First-principles data

- AlHI_ads on molybdenum (110): rev-vdW-DF2 (remark: an adsorbate has partly split; some starts fell apart, so it may be short-lived) shortest Al–Mo bond length between adsorbate and surface 2.61 Å, shortest H–Mo bond length between adsorbate and surface 1.87 Å, shortest I–Mo bond length between adsorbate and surface 2.88 Å, Al-H bond length of the adsorbed species 1.81 Å, Al-I bond length of the adsorbed species 3.09 Å